## 104° asymmetric (2 3̄ 5)/(1̄ 0 1̄) grain boundary in NiSi (structure type MnP) decorated with O interstitials, MLFF-screened site, rank 111 out of 156 counting from the most stable, areal solute concentration 0.79 atoms/nm²
RPBE results
remark: not checked against measurements; may depend on the cell's size
segregation energy with the solute's ground-state site in bulk NiSi taken as zero (negative when bound): -0.19 eV